{"compound": "Zn4Se3Te", "space_group": "Pmm2", "system": "+5.4% shear strain between [100] and [001]", "method": "r2SCAN+rVV10", "remark": "without LO-TO splitting", "highest zone-center phonon frequency [cm⁻¹]": 240}
{"compound": "orthorhombic InGa5PBi5", "space_group": "Pmm2, orthorhombic", "method": "PBEsol", "remark": "without LO-TO splitting", "highest zone-center phonon frequency [cm⁻¹]": 268}